AlNi2Ag [#156], (10-10)-plane biaxial strain: -1.2% / PBE / lattice constant c: 8.262 Å / density: 7.774 g/cm³ / mean distance to the nearest neighbour: 2.510 Å / shortest distance from Al to its first shell of neighbours: 2.429 Å / longest distance from Al to its first shell of neighbours: 2.806 Å / strain normal to the (10-10) plane: 1.216 %
wurtzite gallium antimonide, (10-10)-plane biaxial strain: -3% / PBEsol / lattice constant c: 6.884 Å / density: 5.812 g/cm³ / mean distance to the nearest neighbour: 2.603 Å / shortest distance from Sb to its first shell of neighbours: 2.603 Å / longest distance from Sb to its first shell of neighbours: 2.631 Å / strain normal to the (10-10) plane: 1.969 % [experiment: unstrained GaSb (zincblende, F-43m): density 5.614 g/cm³]